First-principles data

Task: estimate the DFT (r2SCAN) result for Eu6TeO12 (R-3).
Answer: ΔE_f -2.84 eV per atom

Task: estimate the DFT (PBE) result for Cu1 La1 O2 (No. 58).
Answer: net magnetization 0.00 μB per atom